Simulation summary

[PBEsol on HSE06 geometries] Al2O3/In-terminated InP(001), model's 40 In atoms bonded to four P in the InP in a stack (remark: atoms' shifts narrowly missed their lab check; one small model of the interface): ⟨ΔE_B⟩ of In 3d (initial state, zero at the mean line inside the InP) = 0.00 eV, lowest initial-state In 3d BE shift with respect to the average line position in the InP interior = -0.12 eV, max. initial-state In 3d CLS (vs. InP-interior average) = 0.09 eV